SrB₂C₂ (P4/mbm)
functional: MACE-MPA-0 (machine-learned potential)
remark: without LO-TO splitting
highest-frequency Γ mode without LO–TO splitting: 1247 cm⁻¹

Ag3Sn (P63/mmc)
functional: AM05
calculated E_gap: 0.00 eV
lab value: Ag3Sn (Pmmn): band gap = 0 eV (a metal, no gap)

TiCrNaS₄ (Cm), at 2.5 gigapascals
functional: HLE17
highest spin moment of any atom: 3.250 μB

Mg₆Te₅S (P31m)
functional: PET-OMat-S (machine-learned potential)
lattice thermal conductivity (κxx + κyy + κzz)/3 at room temperature: 6.185 W/(m K)
κL (⊥ c, 300 K): 5.970 W/(m K)
lattice thermal conductivity in the c direction at room temperature: 6.615 W/(m K)
mean phonon thermal conductivity κph at room temperature, excluding phonon-isotope scattering: 6.384 W/(m K)

MgRh₅ (Cmmm)
functional: DFT-LDA
mean atomic volume: 13.6 Å^3/atom

BaPdCdGa (R3m)
functional: HSE
mean atomic volume: 26.9 Å^3/atom

ordered CsO₄I₀.₅Br₀.₅ (I4̄m2), (001) biaxial strain, ε = +0.5%
functional: HSE
calculated min. direct gap: 4.641 eV

ordered Cs₀.₅Na₀.₅ZnP (P4mm)
functional: DFT-LDA
formation energy: -0.41 eV per atom